First-principles data

Formula; Symmetry; Theory; Result; measured
WOSCl₂; Imm2, no. 44; vdW-DF3-opt2; "density 4.28 g/cm³; E_hull (compound itself excluded from the hull) 85 meV/atom"; -
AgPd₆Gd; P4/mmm, no. 123; r2SCAN; "density 11.37 g/cm³; E_hull (compound itself excluded from the hull) 29 meV/atom; cohesive energy 4.36 eV per atom; total density of states (TDOS) at E_F 0.81 per eV per atom"; -
Lu₂BaO₄; Cmcm, no. 63; PBE; "density 8.52 g/cm³; E_hull (compound itself excluded from the hull) 43 meV/atom; cohesive energy 6.46 eV per atom"; -
Sc₂YB₆; P6/mmm, no. 191; r2SCAN; "density 4.20 g/cm³; E_hull (compound itself excluded from the hull) 13 meV/atom; cohesive energy 6.28 eV per atom; total density of states (TDOS) at E_F 0.28 per eV per atom"; -
Ba3PtCd5; C2; r2SCAN; "density 6.99 g/cm³; E_hull (compound itself excluded from the hull) 36 meV/atom; cohesive energy 2.35 eV per atom; total density of states (TDOS) at E_F 0.70 per eV per atom"; -
Cr₇LiO₈; Immm, no. 71; r2SCAN+U; "density 4.49 g/cm³; E_hull (compound itself excluded from the hull) 205 meV/atom; total density of states (TDOS) at E_F 0.05 per eV per atom"; -
Mn₇Li₁₅SbO₂₄; C2, no. 5; r2SCAN+U; "density 4.10 g/cm³; E_hull (compound itself excluded from the hull) 19 meV/atom"; -
KLiN₂O₆; R3̄, no. 148; r2SCAN+rVV10; "density 2.33 g/cm³; E_hull (compound itself excluded from the hull) 21 meV/atom; cohesive energy 4.00 eV per atom"; -
Sr₂As₂Te; I4/mmm, no. 139; PBE; "density 5.14 g/cm³; E_hull (compound itself excluded from the hull) 122 meV/atom; cohesive energy 3.36 eV per atom; total density of states (TDOS) at E_F 0.31 per eV per atom"; -
Sn₃Tl₂Te₁₀; I422, no. 97; r2SCAN; "density 6.41 g/cm³; E_hull (compound itself excluded from the hull) 32 meV/atom; cohesive energy 2.61 eV per atom"; -
zircon thorium germanate; -; r2SCAN; "density 7.09 g/cm³; E_hull (compound itself excluded from the hull) -9 meV/atom; cohesive energy 6.55 eV per atom"; density 7.16 g/cm³ (zircon (β), X-ray density)
HfFeNa₂S₄; I4̄, no. 82; r2SCAN; "density 3.34 g/cm³; E_hull (compound itself excluded from the hull) 175 meV/atom; cohesive energy 4.38 eV per atom"; -
Mg₈O₉H₂; P1̄, no. 2; r2SCAN+rVV10; "density 3.36 g/cm³; E_hull (compound itself excluded from the hull) 41 meV/atom"; -
Ta2NbB6; P6/mmm; r2SCAN; "density 10.47 g/cm³; cohesive energy 7.32 eV per atom; total density of states (TDOS) at E_F 0.31 per eV per atom"; -
In₅Pd₆Li₅; C2/m, no. 12; r2SCAN+rVV10; "density 8.03 g/cm³; cohesive energy 3.54 eV per atom; total density of states (TDOS) at E_F 0.328 per eV per atom"; -
copper iron sulfide; F4̄3m, no. 216; r2SCAN; "density 4.22 g/cm³; E_hull (compound itself excluded from the hull) 75 meV/atom; cohesive energy 4.08 eV per atom; total density of states (TDOS) at E_F 0.50 per eV per atom"; CuFeS2 (chalcopyrite, I-42d): density 4.2 g/cm³ (approximate)